Computed values

Q: What does LDA give for NTe in Cmcm, #63?
A: The D(E) averaged from about 0.4 eV below to about 0.4 eV above E_F is 0.240 states/eV per atom.

Q: What does rev-vdW-DF2 give for TaW2ReS8 in Cm?
A: The D(E) averaged from about 0.4 eV below to about 0.4 eV above E_F is 0.369 states/eV per atom.

Q: What does PBEsol give for Ta3PdSi3 in C2/m, #12 (remark: doubtful: the average over energy may be far from the value at the Fermi level itself, and can even change the other way)?
A: The D(E) averaged from about 0.4 eV below to about 0.4 eV above E_F is 0.409 states/eV per atom.

Q: What does r2SCAN give for ScMnSi in Pnma, #62?
A: The D(E) averaged from about 0.4 eV below to about 0.4 eV above E_F is 0.646 states/eV per atom and the maximum spin magnetic moment on a single atom is 3.050 μ_B.

Task: estimate the LDA+SOC result for UIrSi in Pnma, #62.
Answer: D(E) averaged from about 0.4 eV below to about 0.4 eV above E_F 1.804 states/eV per atom, maximum spin magnetic moment on a single atom 0.499 μ_B and largest single-atom μ_orb (magnitude) 0.568 μ_B

Q: What does PBEsol give for VNiSi in Pnma, #62 (+1.2% uniaxial strain along [001])?
A: The D(E) averaged from about 0.4 eV below to about 0.4 eV above E_F is 0.788 states/eV per atom, the strain energy is 1.071 meV/atom and the axial stress under uniaxial loading (tensile positive) is 2.539 GPa.

Task: estimate the rVV10 result for C4MnNTe5 in C2/c, #15.
Answer: D(E) averaged from about 0.4 eV below to about 0.4 eV above E_F 0.450 states/eV per atom and spin polarization ratio near the Fermi energy -6.12 %

Q: What does r2SCAN+D3(BJ) give for Sr9Cd4Bi9 in Pbam, #55?
A: The D(E) averaged from about 0.4 eV below to about 0.4 eV above E_F is 0.266 states/eV per atom.

Task: estimate the LDA result for LiAg2F4 in Fd-3m.
Answer: D(E) averaged from about 0.4 eV below to about 0.4 eV above E_F 1.391 states/eV per atom

Q: What does vdW-DF3-opt2 give for Sc2HfNiCu2Al3 in Ima2, #46?
A: The D(E) averaged from about 0.4 eV below to about 0.4 eV above E_F is 0.524 states/eV per atom.

Q: What does r2SCAN+rVV10 give for Ir6LiAl5 in Cmmm, #65?
A: The D(E) averaged from about 0.4 eV below to about 0.4 eV above E_F is 0.185 states/eV per atom.

Q: What does HSE06 give for MnAl in P4/mmm, #123 (spins up-up-down)?
A: The D(E) averaged from about 0.4 eV below to about 0.4 eV above E_F is 0.367 states/eV per atom, the spin polarization ratio near the Fermi energy is -1.85 % and the maximum spin magnetic moment on a single atom is 3.617 μ_B.
In the lab, MnAl (τ, P4/mmm) shows an ordered moment of 1.94 μB (for Mn).